adsorbate-free Ir(111) surface, ordered monolayer of C6H6O (R-OH → RO* + ½ H2, R = phenyl)
functional: rev-vdW-DF2
remark: this kind of calculation missed its lab check; at one density or more, a ring has leant over, and binds through its carbons
surface coverage that minimizes the energy per molecule (out of 3.93, 4.49 and 5.24): 3.93 molecules/nm²

clean wz-ZnO(10-10) surface, ordered monolayer of the alcohol C10H5F17O (R-OH → RO* + H*, R = 1H,1H,2H,2H-perfluorodecyl, H* on a surface anion)
functional: BEEF-vdW on rev-vdW-DF2 geometries
remark: this kind of calculation missed its lab check; at one density or more, protons moved, so the layer isn't quite the equation's product
surface coverage that minimizes the energy per molecule (out of 1.99, 2.39 and 2.98): 1.99 molecules/nm²